Simulation summary

amorphous SiO2 with 4.1 OH per nm², etch step (*O)Si(OH)3 + H2O(g) → *OH + Si(OH)4(g) (H2O breaking the last Si-O back bond; once the site has reacted with 2 H2O), at the Si that starts bonded to O at 1.62, O at 1.63, O at 1.63 and O at 1.63 Å, whose 1.63 Å bond breaks, 1.45 nm² cell by transition-state theory on HSE06-D3(BJ)//r2SCAN+rVV10 with a CCSD(T) cluster correction (remark: r2SCAN+rVV10 missed its lab check on barriers; a higher saddle may lie on the way; one patch of a glass that a learned potential made; one site of one small amorphous model; the surface is metastable, as it has a lower form) => log base 10 of the number of barrier crossings per second per open site from the gas at 25 °C and 1 Torr -18.1, log base 10 of the number of barrier crossings per second per open site from the gas at 250 °C and 1 Torr -9.7, log base 10 of the number of barrier crossings per second per open site from the gas at 600 °C and 1 Torr -5.2, log₁₀ of the surface reaction rate constant k (s⁻¹) from the adsorbed state at 25 °C -16.9, log₁₀ of the surface reaction rate constant k (s⁻¹) from the adsorbed state at 250 °C -4.6, log₁₀ of the surface reaction rate constant k (s⁻¹) from the adsorbed state at 600 °C 1.9
am-InGaZnO4 with a surface OH concentration of 6.9 per nm², C atom (bonded to H, O and 2 C) of intact adsorbed AlMe2(OiPr), coverage 0.86 per nm² by HSE06 ΔSCF on r2SCAN+rVV10 geometries (remark: its lab check passed, but had no case like this; one small patch, and a learned potential made the glass; the surface is metastable, as it has a lower form; a bond of the surface opens) => BE(C 1s) relative to E_vac of the surface prior to adsorption (single-line experimental calibration) 291.50 eV
ScF3(100), fivefold site, reaction Sc* + 3 F* + Ga(NMe2)3(g) → Sc vacancy + ScF2(NMe2)(g) + GaF(NMe2)2(g) at a top Sc atom (originally bonded to 5 F), 1.62 nm² cell by r2SCAN+rVV10 (remark: this method missed its lab check on which materials etch; the vacancy's form may be peculiar to r2SCAN+rVV10) => net reaction energy per atom removed 5.89 eV
polar orthorhombic (Pca21) HfO2 with Si on 6.25% of the cation sites, (111) film at -1% biaxial strain, one quasi-random Hf30Si2O64 cell, uniform polarization reversal through the tetragonal structure by LDA (remark: not checked against measurements; the tetragonal structure is distorted) => ferroelectric switching energy barrier 35.8 meV per formula unit, E_reversed − E_initial (dopants fixed in place) 8.3 meV per formula unit, spontaneous polarisation along c, taken as half the switched charge 45.2 μC/cm2